Calculated properties

Formula	Space group	System	Method	Remark	Total (electronic + ionic) dielectric constant
Al2PSb	Pmc21	-1.2% uniaxial strain along [001]	r2SCAN+D3(BJ)-ATM	doubtful	10.8